Calculated properties

1. pristine Ru(10-10), reaction Ru(EtCp)2 → C14H17Ru* + H* (by C-H scission; Ru(EtCp)2 = bis(ethylcyclopentadienyl)ruthenium) at a full inhibitor layer of (dimethylamino)trimethylsilane (bound by SiMe3(NMe2) → SiC5H14N* + ½ H2; 2.2 per nm²), 0.92 nm² cell: r²SCAN+rVV10 (remark: r2SCAN+rVV10's magnetism here may be an artefact) qB(reacting C, TS) from Bader charge analysis -0.17 e, qB(reacting H, TS) from Bader charge analysis -0.06 e